Computed values

With DFT (r2SCAN), we obtain for Sr3Fe2ScO8 [P4/mmm, No. 123] a formation energy of -2.6 eV per atom.
With DFT-PBE, we obtain for LaIr2AlSi [I4mm] a formation energy of -1.0 eV per atom.
Calculations on Zr6CuBi2 [P-62m, No. 189] with DFT (r2SCAN) yield a formation energy of -0.4 eV per atom.
With r²SCAN+U, we obtain for Mn11SiO24 [Pmmm, No. 47] a formation energy of -1.9 eV per atom.